Calculated properties

1. zinc-blende SiGe (space group F-43m), interstitial Fe, an ordered alloy, charge +1, spin 3/2, about C3v symmetry, nucleus: Si with 4 Ge at 2.40 Å, 4.65 Å from the atom with the most spin, mean of 3 alike: r2SCAN on HSE06 geometries (remark: the isotropic part lacks core polarization) isotropic hyperfine interaction with the ²⁹Si nucleus -3.81 MHz, A_dip(²⁹Si) (A∥ = A_iso + 2A_dip) -0.44 MHz
2. a free-standing (110) film of 6 cation layers cut from tetragonal (P42/nmc) ZrO2, indexed on a 3.6 × 3.6 × 5.2 Å cell, with 2 HCl taken up on each face per 26 Å² cell: r2SCAN+rVV10 (remark: not checked against measurements; it may have no barrier to the lower form; sensitive to the arrangement of H; only metastable; the k-mesh can miss a band edge) bulk-referenced electron affinity (average of the two surfaces) 4.39 eV
3. InGaZnO4 in the amorphous state, O atom (neighbours Ga at 1.84 Å (which has 4 O), In at 2.12 Å (5 O), In at 2.16 Å (5 O); 3.27 Å from the defect) at an O vacancy holding one H (charge -1; as H on metal; the missing O was bonded to 3 In and 1 Ga; nearest metals Ga at 1.5 Å, Zn at 1.9 Å, Ga at 2.2 Å, Zn at 3.2 Å and Ga at 3.3 Å): r2SCAN (remark: not checked against measurements; a learned potential made the glass; metals trap two of the electrons, and in HSE06 such forms are almost never as stable as charge +1; without the cell's charged background, about 0.2 eV higher per unit of positive charge; with the core hole its sign may differ) initial-state O 1s binding energy relative to the average for oxygen in the defect-free film -0.01 eV, O 1s binding energy shift without final-state effects, relative to the same atom in the absence of the defect -0.47 eV
4. amorphous mixed oxide of indium, gallium and zinc in the atomic proportions 1:1:2, O atom (neighbours Ga at 1.88 Å (which has 4 O), In at 2.06 Å (5 O), In at 2.19 Å (6 O)), defect-free quenched configuration #2, spectral broadening 1 eV, measured ZnO peak used as the energy calibration standard: r2SCAN with a full core hole (remark: such values missed their lab check; a learned potential made the glass) O K-edge absorption onset at a cross section of 0.25 Mb 531.99 eV, normalized first moment of the O K-edge XAS spectrum over 528–548 eV 538.09 eV, O K-edge XAS peak position (1st of 2 peaks) 534.0 eV, O K-edge XAS peak position (peak 2 of 2) 537.0 eV
5. an isolated pair of neutral Ar and Ba atoms, lowest electronic state found, relative to the separate atoms: scalar-relativistic LDA (remark: not checked against measurements) energy relative to the separated atoms at R = 2 Å 5.704 eV, energy relative to the separated atoms at R = 2.2 Å 2.720 eV, energy relative to the separated atoms at R = 2.4 Å 1.242 eV, energy relative to the separated atoms at R = 2.6 Å 0.548 eV, energy relative to the separated atoms at R = 2.8 Å 0.240 eV, energy relative to the separated atoms at R = 3 Å 0.108 eV
6. a-SiO2 with 4.1 OH/nm², etch step (*O)2Si(OH)2 + H2O(g) + H2O(g) → (*O)Si(OH)3 + *OH + H2O(g) (H2O breaking the Si-O back bond, with a second H2O as the proton's relay), Si site with initial Si–O bond lengths of 1.60, 1.63, 1.64 and 1.64 Å, cell area 1.45 nm²: rev-vdW-DF2//r2SCAN+rVV10 (remark: not checked against measurements; one patch of a glass that a learned potential made; one site of one small amorphous model; the surface is metastable, as it has a lower form) total co-adsorption energy of the two molecules in the initial state, negative for binding -1.25 eV
7. 2H-molybdenum(IV) sulfide (space group No. 194), Y(Mo): HSE06 (remark: not checked against measurements) ε(−2/−1) − Ev 0.88 eV, Ec − ε(−2/−1) 0.57 eV
8. Ni(CO)2 + H2O⁺ product channel in the gas-phase dissociation of Ni(CO)2(OH2)⁺: ωB97M-V//ωB97X-D3(BJ) (remark: not checked against measurements; unsure, as CCSD(T) disagrees; the double hybrid and the other functionals disagree) dissociation energy D_0 6.50 eV